H3Li2Ni5 in No. 139 / r²SCAN / rigidity modulus 57 GPa / E-modulus 141 GPa
HfNi3 in I4/mmm, (116) surface, no spin / r²SCAN / surface energy σ 2.4 J m-2
HgIn2O4 in No. 227 / r2SCAN+rVV10 / magnetic moment per atom 0.0 μ_B/atom
Ca6CrN6Ru in No. 146 / r²SCAN / atomic volume 16 Å3/atom
silver indium sulfide (AgInS2) in No. 33, (010)-oriented surface / r2SCAN+rVV10 / surface energy σ 0.5 J m-2
Ga2HgSe2 in No. 166 / r²SCAN / r2SCAN high-frequency relative permittivity 7.45
Cu2Ti5O11 in P-1 / r2SCAN+U / compression modulus 99 GPa
Ga9Na7S16 in No. 1 / r2SCAN+rVV10 / mass density 3.16 g/cm3 / formation energy with respect to competing phases 24 meV/atom / cohesive energy (E_coh) 3.70 eV/atom
BaZr2Ru3PtAl2 in P4/nmm / r²SCAN / compression modulus 60 GPa
Be4CoSi in No. 187 / r²SCAN / compression modulus 156 GPa
NiTe2Zr in No. 156 / r²SCAN / rigidity modulus 39 GPa / E-modulus 102 GPa
Co3Cu2Si in No. 11 / r²SCAN (remark: the magnetic order is undecided) / magnetic moment per atom 0.8 μ_B/atom
Li2RuSiSr in No. 129, face: (0 0 1) / r²SCAN / area-averaged γ of the equilibrium crystal shape (ECS) 0.69 J m-2 / flatness of the equilibrium crystal shape 1.94 / elongation of the equilibrium morphology 1 / Wulff shape sphericity Ψ 0.85 / formation energy ΔE_f for a 5 nm crystallite -0.223 eV/atom
Pd5S2 in No. 15, (310)-oriented surface / RPBE (remark: perhaps lowered by a distortion) / surface energy σ 0.3 J m-2
CeY5TaN8 in Immm / r²SCAN / atomic volume 15 Å3/atom
CoCu2Ti in No. 59 / r²SCAN / magnetic moment per atom 0.0 μ_B/atom
Na3VO4 in Pnma / r²SCAN / atomic volume 14 Å3/atom
AlNiPt2 in No. 123, (111)-oriented surface / r²SCAN (remark: on (111), O next to Al, H to Pt) / r2SCAN activation energy for dissociation of adsorbed H2O 0.35 eV / r2SCAN saddle-point energy for H2O dissociation -0.27 eV
TeSO6 in P-1 / r2SCAN+D4 / ΔE_f -1.1 eV/atom
CsO5TaTi in No. 62 / HSE06 / ΔE_f -2.9 eV/atom
AlLaO6SrTi in No. 99 / r²SCAN / ΔE_f -3.5 eV/atom
AgCd2S2Se2Tl in No. 42 / an optimally tuned hybrid (PBE-based) / optimally tuned short-range exact-exchange fraction 28.6 % / spread of the Wannier function used for tuning 6.66 Å²
Bi2IO4Y in No. 123 / r2SCAN+rVV10 / rigidity modulus 45 GPa / E-modulus 112 GPa
BaGa3LiN4 in No. 84 / r2SCAN+U, at the ground state's structure / predicted Ce³⁺ 5d level position below the host CBM 0.58 eV